Calculated properties

compound & space group & system & method & remark & result \\
\hline
polar orthorhombic hafnium(IV) oxide & No. 29 & point defect $\mathrm{Pd_{Hf}}$ & G0W0 from r²SCAN + r²SCAN relaxation energies & less sure for a partly filled d or f shell; the host's gap may be too narrow; not converged with the cell's size; not checked against measurements & transition level above valence band (0/-1) 2.10 eV; transition level above valence band (-3/-4) 4.43 eV \\
reaction Ru(EtCp)2(g) + 37/3 O3(g) → Ru(s) + 14 CO2(g) + 9 H2O(g) & - & - & r²SCAN+rVV10//rev-vdW-DF2 & this method missed its lab check, putting depositions too far uphill & electronic reaction energy -97.48 eV; reaction free energy with each gas at 1 bar (200 °C) -103.47 eV; reaction free energy with each gas at 1 bar (300 °C) -104.82 eV; reaction free energy with each gas at 1 bar (400 °C) -106.15 eV \\
gas-phase dissociative electron attachment e⁻ + AlCl(NMe2)2 → AlCl(NMe2)⁻ + NMe2 & - & - & B2GP-PLYP-D3(BJ)//ωB97X-D3(BJ) & not checked against measurements & thermochemical threshold energy at 0 K 2.24 eV \\
single-layer MoS$_2$ encapsulated by one WS$_2$ layer on each side in an AbA BaB AbA sequence & - & sites labeled bottom to top, uppercase for anions and lowercase for cations, strained to the same lattice parameter & rev-vdW-DF2 & not checked against measurements & valence band maximum relative to the vacuum above -5.526 eV; conduction band minimum relative to the vacuum above -4.407 eV \\
MgO & Fm-3m & Ni on Mg's site, charge +2, no free-carrier scattering, 1e20 defects/cm³ & HSE06 (partly with r²SCAN force constants) + T-matrix and Boltzmann transport & the same calculation in r2SCAN missed its lab check on dopants that give free carriers; the defect's scattering is probably a little low & mean phonon-defect scattering rate from the force-constant change alone (2 THz) 0.083 ns⁻¹; mean phonon-defect scattering rate from the force-constant change alone (3 THz) 0.45 ns⁻¹; mean phonon-defect scattering rate from the force-constant change alone (4 THz) 1.7 ns⁻¹; mean phonon-defect scattering rate from the force-constant change alone (6 THz) 31 ns⁻¹; mean phonon-defect scattering rate from the force-constant change alone (8 THz) 96 ns⁻¹; mean phonon-defect scattering rate from the force-constant change alone (12 THz) 150 ns⁻¹ \\
P42/mnm SnO$_2$ containing 8.6×10²⁰ Si atoms/cm³ in place of 3.12% of the Sn atoms & - & periodically repeated neutral dopants, lattice constants fixed at the undoped r2SCAN values, no SOC & TASK on r²SCAN geometries & not checked against measurements & shift of the valence band edge on doping (aligned at the host's cores) 0.135 eV; spectral weight kept by the valence band edge 80 %; share of the valence band edge on Si 0.0 %; shift of the conduction band edge on doping (aligned at the host's cores) -0.034 eV; spectral weight kept by the conduction band edge 100 %; share of the conduction band edge on Si 0.9 % \\
CaHfO$_3$ perovskite & - & (110) film, -2% biaxial epitaxial strain, Pnma & LDA & not checked against measurements & strain energy relative to the stress-free cell 21.7 meV per formula unit; mean in-plane stress (positive if tensile) -4.0 GPa \\
bond scission in a free Al(OH)$_2$ molecule to form Al(OH) and OH & - & - & r²SCAN-D4//ωB97X-D3(BJ) & not checked against measurements & bond dissociation energy at 0 K 3.57 eV \\
isolated neutral Al–Rb atom pair & - & state: lowest found, energy reference: free atoms & scalar-relativistic PBE0 & not checked against measurements & interaction energy (1.8 Å apart) 6.546 eV; interaction energy (2 Å apart) 3.446 eV; interaction energy (2.2 Å apart) 1.719 eV; interaction energy (2.4 Å apart) 0.717 eV; interaction energy (2.6 Å apart) 0.150 eV; interaction energy (2.8 Å apart) -0.140 eV \\
clean GaAs(001) beta2(2x4) & - & reaction H2S(g) → SH* + H* (dissociative adsorption) at the two atoms of one dimer (bare As and bare As), for a top dimer in a 2.55 nm² periodic cell & transition-state theory on rev-vdW-DF2//r²SCAN+rVV10 & r2SCAN+rVV10 missed its lab check on barriers; the saddle may be that of another motion & log10 of the rate of crossing the barrier in s⁻¹ (from the gas at 1 Torr, per free site, 400 °C) -2.3; log10 of the rate of crossing the barrier in s⁻¹ (from the gas at 1 Torr, per free site, 550 °C) -1.5; log10 of the rate of crossing the barrier in s⁻¹ (from the gas at 1 Torr, per free site, 700 °C) -0.9; log10 of the rate constant of crossing the barrier in s⁻¹ (from an intermediate, 400 °C) 2.1; log10 of the rate constant of crossing the barrier in s⁻¹ (from an intermediate, 550 °C) 4.0; log10 of the rate constant of crossing the barrier in s⁻¹ (from an intermediate, 700 °C) 5.2 \\
gas-phase reaction GaH3 + H2S → GaH2(SH) + H2 & - & - & ωB97M-V//PBE0-D3(BJ) & not checked against measurements; the barrier from the reactants' complex may be much higher & activation enthalpy at 298 K (one step, from separated reactants) 38.0 kJ/mol; Gibbs energy of activation at 298 K and 1 bar (one step, from separated reactants) 77 kJ/mol; Gibbs energy of activation at 500 K and 1 bar (one step, from separated reactants) 103 kJ/mol; Gibbs energy of activation at 700 K and 1 bar (one step, from separated reactants) 128 kJ/mol \\
anatase TiO2 with 6 Sn for Ti in 8 formula units & - & one quasi-random cell, stress-free & GGA-PBEsol & the same calculation in r2SCAN+rVV10 missed its lab check; these methods wrongly put other TiO2 phases below rutile & energy relative to the rutile phase 119.9 meV per formula unit \\
gaseous GaF2 & - & name: gallium difluoride & ωB97X-D3(BJ) & - & Ga-F distance (center to ligand) 1.760 Å; F-Ga-F angle 117 degrees \\
tantalum(IV) carbide & No. 225 & diffusion of interstitial Li & r²SCAN & - & Bader charge of Li (in the lowest state) 0.75 e; magnetic moment of Li (in the lowest state) 0.0 μB; relaxation volume (in the lowest state) 8.4 Å³; shortest Li-C distance (in the lowest state) 1.91 Å; shortest Li-Ta distance (in the lowest state) 2.19 Å \\
pristine Cu(111) & - & reaction Ru(EtCp)2 → C14H17Ru* + H* (by C-H scission; Ru(EtCp)2 = bis(ethylcyclopentadienyl)ruthenium) at a full inhibitor layer of hexanethiol (bound by HexSH → C6H13S* + ½ H2; 6.1 per nm²), at a gas pressure of 10 Pa, in a 1.48 nm² simulation cell & transition-state theory on r²SCAN+rVV10 & not checked against measurements; a surface atom is drawn up, over an unknown barrier; from a constrained structure, not a true saddle; the final products' energy is unknown; with estimated vibrations & log10 of the net rate per site in s⁻¹, ignoring competing reactions (150 °C) -67.0; log10 of the net rate per site in s⁻¹, ignoring competing reactions (250 °C) -54.3; log10 of the net rate per site in s⁻¹, ignoring competing reactions (350 °C) -45.7 \\
H interstitial in amorphous In-Ga-Zn-O (In:Ga:Zn = 4:1:1) & - & structure 1, 174 atoms per cell, E$_F$ = E$_C$, μ = ½E(H$_2$) & HISS & a learned potential made the glass; the activation energy is too high, to judge by measurements & lowest formation energy plus long-range migration barrier (charge +1) 0.45 eV \\